{"formula": "NaLi5MnCl8", "sg": "Immm", "xc": "PBE", "net magnetization [μB per atom]": 0.33}
{"formula": "(11-20)-oriented trigonal Co-Pd-Ni compound CoPdNi surface", "sg": "P3m1, No. 156", "case": "film 3.9 angstroms in thickness", "xc": "PBEsol", "net magnetization [μB per atom]": 1.03}
{"formula": "(1 1 0)-oriented L10 FeNi surface", "case": "film 7.0 angstroms in thickness", "xc": "PBEsol", "net magnetization [μB per atom]": 1.65}
{"formula": "(10-10)-oriented rhombohedral Co-Ag compound CoAg surface", "sg": "R-3m, No. 166", "case": "film 5.5 angstroms in thickness", "xc": "PBE", "net magnetization [μB per atom]": 0.89}
{"formula": "(0001)-oriented dhcp Co surface", "case": "film 14.1 angstroms in thickness", "xc": "PBE", "net magnetization [μB per atom]": 1.64}
{"formula": "(0 0 1)-oriented orthorhombic chromium antimonide CrSb2 surface", "sg": "Pnnm, No. 58", "case": "film 7.8 angstroms in thickness", "xc": "r2SCAN", "remark": "not the ground state", "net magnetization [μB per atom]": 1.09}
{"formula": "Co-Ni-Al compound CoNiAl2", "case": "(110)-oriented film, t ≈ 10 Å, outermost Al atoms replaced with Cu", "xc": "r2SCAN", "net magnetization [μB per atom]": 0.29}
{"formula": "Fe2AlB2", "sg": "Cmmm", "case": "(100) surface, 5.8 Å film", "xc": "r2SCAN", "net magnetization [μB per atom]": 0.73}
{"formula": "orthorhombic titanium chromium oxide TiCrO4", "sg": "Pmn21, No. 31", "xc": "PBEsol", "net magnetization [μB per atom]": 0.33}
{"formula": "(0 1 0)-oriented orthorhombic W-Mn compound WMn surface", "sg": "Cmm2, No. 35", "case": "film 4.2 angstroms in thickness", "xc": "r2SCAN", "net magnetization [μB per atom]": 1.22}
{"formula": "monoclinic NbCrS2Se2", "sg": "P2/m, No. 10", "xc": "vdW-DF", "net magnetization [μB per atom]": 0.44}
{"formula": "Hf-Au compound Hf2Au", "case": "(001)-oriented film, t ≈ 12 Å, outermost Hf atoms replaced with Mn", "xc": "r2SCAN", "net magnetization [μB per atom]": 1.59}
{"formula": "rhombohedral iron chloride FeCl2", "sg": "R-3m, No. 166", "case": "free-standing 2D crystal, 1 ML", "xc": "LDA (VWN)", "net magnetization [μB per atom]": 1.33}
{"formula": "orthorhombic copper indium fluoride CuInF4", "sg": "Cmmm, No. 65", "xc": "BLYP", "net magnetization [μB per atom]": 0.03}
{"formula": "TiMnO3-II", "xc": "optB88-vdW", "remark": "not the ground state", "net magnetization [μB per atom]": 1.00}
{"formula": "IrCo", "sg": "R-3m", "case": "(11-20) surface, 6.7 Å film", "xc": "PBE", "remark": "not the ground state", "net magnetization [μB per atom]": 1.01}